Simulation summary

Crystal	Symmetry	Functional	Result
Gd4O4(BO3)Cl	P21/c	r²SCAN	electron mass (along b) 5.5 m_e
triclinic Mn2MgCuBa2F14	P-1, No. 2	r2SCAN+U	electron mass (at 28° from [101]) 12 m_e; electron mass (at 27° from [11−1]) 20 m_e
orthorhombic Cu2SiS3	Imm2, No. 44	r²SCAN	electron mass (along a) 0.19 m_e; electron mass (along b) 0.78 m_e; electron mass (along c) 3.5 m_e
tetragonal CaLi2SiSe4	I-42m, No. 121	r²SCAN	electron mass (in the ab plane) 0.45 m_e; electron mass (along c) 0.38 m_e